DFT results

Crystal & Method & Shortest nearest-neighbour distance across the interface [Å] & Interface dipole potential step ΔV [eV] \\
\hline
Cu (110) (Fm-3m) on a KYS₂ (10-14) (R-3m) substrate, lattice match 2 & r²SCAN+rVV10 & 2.29 & 1.63 \\